First-principles data

Crystal & Symmetry & System & Method & Remark & Result \\
\hline
L12 AgAu$_3$ & Pm$\bar{3}$m & - & r2SCAN & - & electronic density of states near the Fermi level (within about 0.4 eV) 0.270 states/eV per atom \\
Ni$_2$Cu$_3$ & R$\bar{3}$m & Pt substitutional on Ni, 12.5% Pt & LDA & - & electronic density of states near the Fermi level (within about 0.4 eV) 0.784 states/eV per atom \\
NbWMo & P3m1 & Ag substituting for Mo, 25% Ag & r2SCAN & - & electronic density of states near the Fermi level (within about 0.4 eV) 0.690 states/eV per atom \\
TaNbS$_2$Te$_2$ & P$\bar{6}$m2 & neutral Nb self-interstitial, 24-atom cell & PBE & doubtful & electronic density of states near the Fermi level (within about 0.4 eV) 0.529 states/eV per atom \\
NbMoS$_2$Se$_2$ & P3m1 & Sb substitutional on Mo, 1 in 4 & SCAN & - & electronic density of states near the Fermi level (within about 0.4 eV) 0.453 states/eV per atom \\
TiMoSeTe$_3$ & P3m1 & Br substitutional on Se, 1 in 4 & rev-vdW-DF2 & - & electronic density of states near the Fermi level (within about 0.4 eV) 0.532 states/eV per atom \\
CoPd$_2$NiGe$_4$ & Pm & Ga substitutional on Ge (site 1 of 4), 25% Ga & r2SCAN & - & electronic density of states near the Fermi level (within about 0.4 eV) 0.361 states/eV per atom \\
lautite (CuAsS) & - & - & PBEsol & - & electronic density of states near the Fermi level (within about 0.4 eV) 0.109 states/eV per atom \\
CaCu5-type YNi$_5$ & - & - & r2SCAN & - & electronic density of states near the Fermi level (within about 0.4 eV) 0.887 states/eV per atom; spin polarization P close to the Fermi level -53.22 %; max. atomic spin moment m$_s$ 0.526 Bohr magnetons \\
TiPtPd$_2$Si$_4$ & Pm & neutral Pd antisite on the Ti site, 32-atom cell & MS2 & - & electronic density of states near the Fermi level (within about 0.4 eV) 0.360 states/eV per atom \\
HfZrTiN3 & P3m1 & S substituting for N (next to 3 Hf and 3 Zr), 8.33% S & PBEsol & - & electronic density of states near the Fermi level (within about 0.4 eV) 0.365 states/eV per atom \\
Hf3TiN4 & Cmmm & W substituting for Hf (site 1 of 2), 8.33% W & PBE & - & electronic density of states near the Fermi level (within about 0.4 eV) 0.354 states/eV per atom \\
Fe5Co2Ni3 & P2/m & Pt substituting for Fe (site 2 of 3), 10% Pt & RPBE & - & electronic density of states near the Fermi level (within about 0.4 eV) 0.910 states/eV per atom; spin polarization P close to the Fermi level -40.46 %; net spin magnetisation per cell 33.23 Bohr magnetons; max. atomic spin moment m$_s$ 2.660 Bohr magnetons \\
Pt$_5$ZnP & P4/mmm & neutral Zn antisite on the P site, 28-atom cell & PBE & doubtful & electronic density of states near the Fermi level (within about 0.4 eV) 0.587 states/eV per atom \\
ThWB4 & Cmmm & - & r2SCAN+rVV10 & - & electronic density of states near the Fermi level (within about 0.4 eV) 0.301 states/eV per atom \\
ZrTiPt$_2$Si$_4$ & Pm & neutral Si vacancy (site 1 of 4), 32-atom cell & PBE & doubtful: the average over energy may be far from the value at the Fermi level itself, and can even change the other way & electronic density of states near the Fermi level (within about 0.4 eV) 0.453 states/eV per atom \\
YB6 & Pm-3m & - & r2SCAN & doubtful & electronic density of states near the Fermi level (within about 0.4 eV) 0.121 states/eV per atom \\
Sn$_3$Ge$_3$P$_5$N$_3$ & P$\bar{6}$ & - & PBE & - & electronic density of states near the Fermi level (within about 0.4 eV) 0.238 states/eV per atom \\
TaWS4 & - & La substituting for Ta in a sheet, 1 in 6 & PBE & - & electronic density of states near the Fermi level (within about 0.4 eV) 0.356 states/eV per atom \\
CuAlTe$_2$ & R$\bar{3}$m & - & PBE+D3(BJ) & - & electronic density of states near the Fermi level (within about 0.4 eV) 0.392 states/eV per atom \\
Ir4In5Ga3 & P-43m & Sn substituting for Ga, 1 in 6 & r2SCAN & - & electronic density of states near the Fermi level (within about 0.4 eV) 0.442 states/eV per atom \\
Mg$_2$Cd & Cmcm & Zn substitutional on Mg (next to 6 Cd and 6 Mg), 1 in 24 & PBE & doubtful & electronic density of states near the Fermi level (within about 0.4 eV) 0.313 states/eV per atom \\
InAl$_3$C$_3$ & P$\bar{6}$m2 & - & PBE & - & electronic density of states near the Fermi level (within about 0.4 eV) 0.248 states/eV per atom \\
HfTi$_2$N$_3$ & P2/m & S substitutional on N (site 4 of 4), 1 in 12 & PBEsol & - & electronic density of states near the Fermi level (within about 0.4 eV) 0.418 states/eV per atom \\